| crystal | symmetry | system | functional | remark | result |
|---|---|---|---|---|---|
| IrPd₂NiGe₂(001) slab | P4̄m2, No. 115 | 6.4 Å film | PET-OMat-S (machine-learned potential) | - | specific surface energy 1.1 J m⁻² |
| LaY₃O₆(112̄0) slab | P3m1, No. 156 | 3.7 Å film | DFT-r2SCAN | - | specific surface energy 1.2 J m⁻² |
| Co2NiCu2 | Immm | (001) surface, 18.6 Å film | DFT-PBEsol | - | work function 4.4 eV |
| ordered Ge₁.₅Si₁.₅N₄ | P6̄, No. 174 | aluminum substituting for silicon (Al_Si), 1 in 6 | DFT-PBEsol | - | length of lattice vector a 7.892 angstrom; c lattice constant 3.006 angstrom; doped-site bond distance d_avg, averaged over the 4 nearest neighbours 1.842 angstrom; change in average atomic volume 1.760 % |
| In₃As₂Sb | P3m1, No. 156 | neutral vacancy on the antimony sublattice (V_Sb), 24-atom cell | DFT-r2SCAN | doubtful: the moment doesn't fit the electron count, so bands are partly filled on this k-mesh | net spin magnetization integrated over the cell 0.532 μB; maximum atom-resolved spin moment 0.057 μB |
| 4H-Ag | P63/mmc | (0001) surface, 11.7 Å film | SCC-DFTB (tight binding) | - | N(E) within ~0.2 eV of EF 0.360 states/eV per atom |
| AuIn₄(110) slab | Ccce, No. 68 | 5.6 Å film | DFT-PBEsol | doubtful | N(E) within ~0.2 eV of EF 0.564 states/eV per atom |
| Mg3Sn | P63/mmc | - | PET-OMat-S (machine-learned potential) | - | elastic stiffness constant C44 11.37 GPa; Poisson's ratio (Voigt–Reuss–Hill average) 0.347; polycrystalline P-wave velocity 4.152 km/s; transverse sound velocity vt of the polycrystalline aggregate 2.010 km/s; Debye temperature from elastic constants 237.6 K |
| Cs₄Au₆S₅ | P31m, No. 157 | - | HSE06@PBE | - | calculated largest gap near EF 3.118 eV; calculated gap between the highest occupied and lowest unoccupied levels 3.118 eV |
| SrCaGe(001) slab | Pnma, No. 62 | 18.4 Å film | DFT-PBE | - | mean nearest-neighbour (NN) spacing 3.102 angstrom; distance between the top and bottom atomic planes of the slab 16.97 angstrom; shortest interatomic distance d_min 3.002 angstrom |
| ordered In₀.₄Ga₀.₂Al₀.₄As(112̄0) slab | R3m, No. 160 | 4.1 Å film | DFT-PBEsol | - | specific surface energy 0.5 J m⁻² |
| Cd₃SSe₂ | R3, No. 146 | arsenic substituting for sulfur (As_S) (site 2 of 2), 1 in 4 | DFT-r2SCAN | - | substitutional energy 2.4 eV |
| AlSb | - | (110) film, about 9 Å thick, with As for the outermost Sb | DFT-PBEsol | - | calculated band-gap energy 0.8 eV |
| Ti₂CN | R3̄m, No. 166 | - | DFT-PBEsol | - | V/N 10 Å³ per atom |
| ordered Ga₀.₅Al₀.₅As₀.₂₅P₀.₇₅ | Fmm2, No. 42 | - | GFN1-xTB (tight binding) | - | V/N 22 Å³ per atom |
| NiIn2 | I4/mcm | - | PET-OMat-S (machine-learned potential) | - | V/N 19 Å³ per atom |
| LaNiSi(100) slab | I4₁md, No. 109 | 10.5 Å film | DFT-r2SCAN | - | specific surface energy 1.4 J m⁻² |
| orthorhombic nickel germanide(010) slab | - | 5.1 Å film | RPBE | - | N(E) within ~0.4 eV of EF 0.612 states/eV per atom |
| Al2TeSe | R3m | sheet, 3 layers | PBE+D3(BJ) | - | mean nearest-neighbour (NN) spacing 2.549 angstrom; separation of the outermost nuclei along the surface normal 21.67 angstrom; mean layer spacing 8.326 angstrom |
| HfZrTi2O8 | I-4 | - | DFT-PBE | - | ρ 6.264 g/cm3; mean nearest-neighbour (NN) spacing 1.907 angstrom; length of lattice vector a 4.984 angstrom; c lattice constant 10.53 angstrom; average distance d_avg from Hf to the 4 nearest atoms 2.139 angstrom; average distance d_avg from Ti to the 4 nearest atoms 1.859 angstrom |
| P-gold monobromide | - | - | LDA (VWN) | - | calculated band-gap energy 1.3 eV |
| GaAl₂PAs₂(112̄0) slab | P3m1, No. 156 | 7.9 Å film | DFT-PBEsol | - | ionization energy 5.4 eV |
| wurtzite LiBr | P63mc | neutral Br interstitial, 36-atom cell, Li-rich | optB88-vdW | doubtful: it includes the strain energy of another functional's geometry | formation energy 4.9 eV |
| GeTiO₄ | Pmmm, No. 47 | - | DFT-r2SCAN | - | bulk modulus B 239 GPa |